Calculated properties

Within DFT (r2SCAN), SrCu2O4 (space group I41/a) (at 300 K) is found to have a frequency below which phonons contribute 50% of κL in 100 nm grains of 87 cm-1 and a frequency below which phonons contribute 90% of κL in 100 nm grains of 183 cm-1.
Sn2InBi3Se8 (space group C2/m) (300 K) was studied in r2SCAN+rVV10, where its frequency below which phonons contribute 50% of κL in 100 nm grains equals 31 cm-1 and its frequency below which phonons contribute 90% of κL in 100 nm grains equals 112 cm-1.
FeNiMg30O32 (space group P4/mmm) (600 K) was studied in r2SCAN+U, where its frequency below which phonons contribute 50% of κL in 100 nm grains equals 147 cm-1 and its frequency below which phonons contribute 90% of κL in 100 nm grains equals 412 cm-1.
half-Heusler RhHfSb (300 K) was studied in DFT (r2SCAN), where its frequency below which phonons contribute 50% of κL in 100 nm grains equals 95 cm-1 and its frequency below which phonons contribute 90% of κL in 100 nm grains equals 154 cm-1.
MgHfIrAl (space group F-43m) (at 300 K) was studied in DFT (r2SCAN), where its frequency below which phonons contribute 50% of κL in 100 nm grains equals 74 cm-1 and its frequency below which phonons contribute 90% of κL in 100 nm grains equals 133 cm-1.
Within DFT (r2SCAN), Zn4TeSe2S (space group I-42m) (at 600 K) is found to have a frequency below which phonons contribute 50% of κL in 100 nm grains of 50 cm-1 and a frequency below which phonons contribute 90% of κL in 100 nm grains of 113 cm-1.
Within DFT (r2SCAN), ZnBa2S2F2 (space group P-4m2) (300 K) is found to have a frequency below which phonons contribute 50% of κL in 100 nm grains of 67 cm-1 and a frequency below which phonons contribute 90% of κL in 100 nm grains of 206 cm-1.
Within DFT (r2SCAN), calcite-type scandium borate (300 K) is found to have a frequency below which phonons contribute 50% of κL in 100 nm grains of 157 cm-1 and a frequency below which phonons contribute 90% of κL in 100 nm grains of 296 cm-1.
ErCl3 (erbium chloride) (space group C2/m) (300 K) was studied in r2SCAN+rVV10, where its frequency below which phonons contribute 50% of κL in 100 nm grains equals 33 cm-1 and its frequency below which phonons contribute 90% of κL in 100 nm grains equals 102 cm-1.
LaAlO3 (LAO) (space group Imma) (300 K) was studied in DFT (r2SCAN), where its frequency below which phonons contribute 50% of κL in 100 nm grains equals 234 cm-1 and its frequency below which phonons contribute 90% of κL in 100 nm grains equals 476 cm-1.
In2CdSiAs4 (space group I-42m) (600 K) was studied in r2SCAN+rVV10, where its frequency below which phonons contribute 50% of κL in 100 nm grains equals 43 cm-1 and its frequency below which phonons contribute 90% of κL in 100 nm grains equals 106 cm-1.
Within r2SCAN+U, tavorite-type lithium vanadium fluorophosphate (300 K) is found to have a frequency below which phonons contribute 50% of κL in 100 nm grains of 90 cm-1 and a frequency below which phonons contribute 90% of κL in 100 nm grains of 322 cm-1.
Within DFT (r2SCAN), IrSe2F (space group C2/m) (600 K) is found to have a frequency below which phonons contribute 50% of κL in 100 nm grains of 66 cm-1 and a frequency below which phonons contribute 90% of κL in 100 nm grains of 131 cm-1.
MgGeF6 (magnesium hexafluorogermanate) (space group R-3) (600 K) was studied in DFT (r2SCAN), where its frequency below which phonons contribute 50% of κL in 100 nm grains equals 80 cm-1 and its frequency below which phonons contribute 90% of κL in 100 nm grains equals 322 cm-1.
Within r2SCAN+U, MoInO4 (space group P21/c) (300 K) is found to have a frequency below which phonons contribute 50% of κL in 100 nm grains of 78 cm-1 and a frequency below which phonons contribute 90% of κL in 100 nm grains of 250 cm-1.
In4MnMgS8 (space group R3m) (300 K) was studied in DFT (r2SCAN), where its frequency below which phonons contribute 50% of κL in 100 nm grains equals 46 cm-1 and its frequency below which phonons contribute 90% of κL in 100 nm grains equals 107 cm-1.